Simulation summary

Within transition-state theory on rev-vdW-DF2//r2SCAN+rVV10, the reaction RuO4 → RuO4* (in which the surface's N-Si bond parts) on amorphous Si₃N₄ slab terminated by F (4.3 per nm²) and NH (4.3 per nm²) (1.16 nm² cell, gas at 10 Pa) (remark: this method missed its lab check on sticking probabilities; its edge-sharing tetrahedra may be unusually reactive; one patch of a glass that a learned potential made; the product can fall back, so it assumes a further step that takes 1 s; the slab has a lower form; with estimated vibrations) is found to have a log₁₀ of the net reaction rate per surface site (s⁻¹) at 150 °C, side reactions ignored of -14.6, a log₁₀ of the net reaction rate per surface site (s⁻¹) at 250 °C, side reactions ignored of -14.4, a log₁₀ of the net reaction rate per surface site (s⁻¹) at 350 °C, side reactions ignored of -14.2 and a log₁₀ of the net reaction rate per surface site (s⁻¹) at 450 °C, side reactions ignored of -14.0.

Within transition-state theory on optB88-vdW//r2SCAN+rVV10, the reaction O-H* + Ru(EtCp)2 → O-Ru(EtCp)* + EtCpH (Ru(EtCp)2 = bis(ethylcyclopentadienyl)ruthenium) at a full inhibitor layer of (diethylamino)trimethylsilane (bound by SiMe3(NEt2) + H* → SiC3H9* + C4H11N; 0.7 per nm²) on methylated amorphous SiO2 (a model of SiOCH), with 2.8 Si-CH3 and 1.4 OH per nm² (1.45 nm² cell, gas at 10 Pa) (remark: not checked against measurements; one patch of a glass that a learned potential made; the slab may have a lower form; with estimated vibrations) is found to have a log₁₀ of the net reaction rate per surface site (s⁻¹) at 150 °C, side reactions ignored of -19.0, a log₁₀ of the net reaction rate per surface site (s⁻¹) at 250 °C, side reactions ignored of -14.6 and a log₁₀ of the net reaction rate per surface site (s⁻¹) at 350 °C, side reactions ignored of -12.0.

Within transition-state theory on r2SCAN+rVV10, the reaction Ru(dmbd)(CO)3 → Ru(dmbd)(CO)2* + CO* (Ru(dmbd)(CO)3 = tricarbonyl(2,3-dimethylbutadiene)ruthenium) at a full inhibitor layer of 3-hexyne (bound by hexyne → C6H9* + ½ H2; 3.2 per nm²) on bare (0001) face of ruthenium (1.57 nm² cell, gas at 10 Pa) (remark: not checked against measurements; with estimated vibrations) is found to have a log₁₀ of the net reaction rate per surface site (s⁻¹) at 150 °C, side reactions ignored of -20.1, a log₁₀ of the net reaction rate per surface site (s⁻¹) at 250 °C, side reactions ignored of -16.8 and a log₁₀ of the net reaction rate per surface site (s⁻¹) at 350 °C, side reactions ignored of -14.6.

The reaction [C6H6N]* + Ru(tmm)(CO)3 → [C6H6N]Ru(tmm)(CO)2* + CO (Ru(tmm)(CO)3 = tricarbonyl(trimethylenemethane)ruthenium) at a full inhibitor layer of aniline (bound by aniline + OH* → C6H6N* + H2O; 4.5 per nm²), less one molecule per cell, on non-crystalline Al₂O₃ with 7.2 surface OH groups per square nanometer (1.11 nm² cell, gas at 10 Pa) was studied in transition-state theory on HSE06-D3(BJ)//r2SCAN+rVV10 (remark: not checked against measurements; an unconfirmed saddle; one patch of a glass that a learned potential made; the slab has a lower form; with estimated vibrations), where its log₁₀ of the net reaction rate per surface site (s⁻¹) at 150 °C, side reactions ignored equals -16.8, its log₁₀ of the net reaction rate per surface site (s⁻¹) at 250 °C, side reactions ignored equals -13.9 and its log₁₀ of the net reaction rate per surface site (s⁻¹) at 350 °C, side reactions ignored equals -11.9.